cubic Ag24(NO4)(AsO4)7 in I23 was studied in HSE06, where its magnetic moment equals 0.00 μ_B/atom.
tetragonal Ac3AsS2 in I4/mmm was studied in r2SCAN, where its V/N equals 30.1 Å³ per atom.
Within r²SCAN+rVV10, scheelite-type RbReO4(112) surface is found to have a surface energy σ of 0.29 J m⁻².
Within r²SCAN+rVV10, tetragonal RbGa2Al5O2N6 in I-4m2 is found to have an elastic shear modulus of 83 GPa and a Young's modulus E of 211 GPa.
Within r2SCAN, hexagonal V2ZnN in P63/mmc is found to have a magnetic moment of 0.00 μ_B/atom.
rhombohedral Mg3Cd(O2)F6(01-12) surface in R-3 was studied in r²SCAN+rVV10, where its E_vac − E_VBM equals 6.92 eV.
cubic Pt6CuPb in Fm-3m was studied in r²SCAN+rVV10, where its calculated density equals 19.12 g/cm³, its energy of cohesion equals 5.57 eV per atom and its total DOS at the Fermi energy equals 0.846 per eV per atom.
trigonal LiYMgN2 in P3m1 was studied in r2SCAN, where its V/N equals 12.0 Å³ per atom.
Within r2SCAN, monoclinic Ba2Ca(BO3)2 in C2/m is found to have a B_0 of 86 GPa.
cubic Y4Rh3Pt9 in Pm-3m was studied in r2SCAN, where its elastic shear modulus equals 80 GPa and its Young's modulus E equals 208 GPa.
orthorhombic CsRbAl6O4N4 in C222 was studied in r²SCAN+rVV10, where its magnetic moment equals 0.00 μ_B/atom.
The (110) surface of LiTiPt2 in Fm-3m was studied in PBEsol, where its surface energy σ equals 1.52 J m⁻².